Simulation summary

cubic BN in F-43m, (C_B–O_N) defect complex, charge +1, spin 1/2, about C3v symmetry, nucleus: C with 3 N at 1.44 Å, part of the defect and with the most spin
functional: DD-PBE0 on HSE06 geometries
carbon-13 contact hyperfine coupling: 202 MHz
¹³C anisotropic hyperfine parameter b (A∥ = a + 2b): 86.2 MHz
Voronoi spin population of the atom: 0.683 electrons

diamond (C), point defect Ga_C, charge 0, spin 1/2, about C3v symmetry, nucleus: C with 4 C at 1.53 to 1.55 Å, 2.34 Å from the atom with the most spin, mean of 3 alike
functional: r2SCAN on HSE06 geometries
remark: in a test radical the isotropic part was over 25% off the all-electron value
carbon-13 contact hyperfine coupling: 20.7 MHz
¹³C anisotropic hyperfine parameter b (A∥ = a + 2b): 5.61 MHz

4H-SiC in P63mc, Mo on Si's site, 4H polytype, charge 0, spin 1, on the quasi-cubic site of Si, about C3v symmetry, nucleus: C with 3 Si at 1.87 Å and 1 Mo at 2.07 Å, 2.07 Å from the atom with the most spin
functional: r2SCAN on HSE06 geometries
remark: in a test radical the isotropic part was over 25% off the all-electron value
carbon-13 contact hyperfine coupling: -9.93 MHz
¹³C anisotropic hyperfine parameter b (A∥ = a + 2b): -0.18 MHz

ordered Hf₀.₅Zr₀.₅O₂ in Pc, (C_O–C_O) defect complex, polar orthorhombic phase, Hf and Zr in alternate (001) planes, charge +1, spin 1/2, on the O site with 2 Hf and 2 Zr at a mean 2.19 Å and the O site with 2 Hf and 2 Zr at a mean 2.19 Å, about C1 symmetry, nucleus: C with 1 C at 1.30 Å, 2 Zr at 2.24 to 2.28 Å and 2 Hf at 2.43 to 2.62 Å, part of the defect and with the most spin
functional: r2SCAN on HSE06 geometries
remark: this charge is never the stable one; in a test radical the isotropic part was over 25% off the all-electron value
carbon-13 contact hyperfine coupling: 16.8 MHz
¹³C anisotropic hyperfine parameter b (A∥ = a + 2b): 25.7 MHz

baddeleyite (ZrO₂), (Al_Zr–C_O) defect complex, charge 0, spin 1/2, on the O site with 3 Zr at a mean 2.09 Å, about C1 symmetry, nucleus: C with 1 O at 1.45 Å, 1 Al at 1.95 Å and 2 Zr at 2.22 to 2.78 Å, part of the defect and with the most spin
functional: DD-PBE0 on HSE06 geometries
remark: this charge is never the stable one
carbon-13 contact hyperfine coupling: 80.3 MHz
¹³C anisotropic hyperfine parameter b (A∥ = a + 2b): 65.2 MHz
Voronoi spin population of the atom: 0.719 electrons

sapphire (Al₂O₃), (C_Al–Zr_Al) defect complex, charge +1, spin 1/2, about C3 symmetry, nucleus: C with 3 O at 1.39 Å, part of the defect and with the most spin
functional: PBEsol on HSE06 geometries
remark: this charge is never the stable one
carbon-13 contact hyperfine coupling: 441 MHz
¹³C anisotropic hyperfine parameter b (A∥ = a + 2b): 68.4 MHz
Voronoi spin population of the atom: 0.618 electrons

sinoite (Si₂N₂O), (C_N–C_N) defect complex, charge 0, spin 1, about C1 symmetry, nucleus: C with 3 Si at 1.80 to 1.81 Å, part of the defect, 2.88 Å from the atom with the most spin
functional: PBEsol on HSE06 geometries
carbon-13 contact hyperfine coupling: 24.7 MHz
¹³C anisotropic hyperfine parameter b (A∥ = a + 2b): 30.9 MHz
Voronoi spin population of the atom: 0.732 electrons

AlN, (C_N–Mg_Al) defect complex, charge +1, spin 1/2, about C1 symmetry, nucleus: C with 1 N at 1.59 Å, 3 Al at 1.93 to 2.25 Å and 1 Mg at 2.37 Å, part of the defect and with the most spin
functional: PBEsol on HSE06 geometries
remark: this charge is never the stable one
carbon-13 contact hyperfine coupling: 49.5 MHz
¹³C anisotropic hyperfine parameter b (A∥ = a + 2b): 55.2 MHz
Voronoi spin population of the atom: 0.598 electrons